First-principles data

PTeAsSe2, sheet, +3% uniaxial strain in its plane, at right angles to a shortest lattice vector by LAK (remark: doubtful: the k-points may have missed a band edge, or a crossing of bands) => VBM depth below vacuum 4.6 eV
Al2GaYN4 (space group P2/m) by GGA-PBEsol => harmonic average of the effective mass of holes over crystal directions 0.511 m₀
Ti3HfSi8 (space group C222), -2.4% biaxial strain in the (001) plane by GGA-PBE (remark: doubtful) => strain energy Es 24.11 meV/atom
2H-SiC (space group P6_3mc), started as wurtzite by r2SCAN+D3(BJ) => ΔE (vs. Imm2 phase) -759.6 meV/atom
TaTiC2 (space group C2/m) by r²SCAN => mean atomic volume 11 Å^3/atom
Li2BaS2 (space group P-3m1) by PET-OMAD-S+D3(BJ) (machine-learned potential) => ΔHf -1.7 eV/atom
Ta2S5 (space group I4/mmm) by LDA => ΔHf -0.6 eV/atom
MnRb2O3 (space group Cmce) by PBE+U => lattice parameter a 5.999 Å, b-axis lattice constant 12.01 Å, unit-cell parameter c 13.49 Å
Mo3WN4 (space group C2/m), +2.4% biaxial strain in the (100) plane, other dimensions held by GGA-PBEsol => calculated bandgap energy 0.0 eV
PtNi3Ga4 (space group R3), +0.5% biaxial strain in the (0001) plane by PET-MAD-S 1.6 (machine-learned potential) => strain energy Es 0.439 meV/atom, average in-plane stress (σxx + σyy)/2 (tensile > 0) 1.065 GPa
GeBi2Sb2Te7 (space group P3m1) by optB88-vdW => harmonic average of the effective mass of holes over crystal directions 0.099 m₀
RbMg2AsS (space group I-4m2), on the lattice of RbCd2AsS by GGA-PBE => min. optical phonon freq. at Γ (imag. as negative) 39.66 1/cm
NaLiTaNbO6 (space group C2) by GGA-PBE => calculated bandgap energy 3.9 eV
TiSi3O8 (space group P3) by HSE => calculated lowest direct bandgap 6.061 eV
WCo3 (space group Pm-3m) by optB88-vdW => near-Fermi-level density of states (DOS, window half-width ≈ 0.2 eV) 0.705 states/eV per atom, mean Fermi velocity ⟨vF⟩ 2.366 10⁵ m/s, spin polarization P close to the Fermi level -13.55 %, Voigt–Reuss–Hill shear modulus 150.6 GPa, E_Hill 382.8 GPa, second-order elastic constant C11 423.9 GPa
PtPdSi2 (space group Pmn21), -2% uniaxial strain along [100] by LDA => mean atomic volume 14 Å^3/atom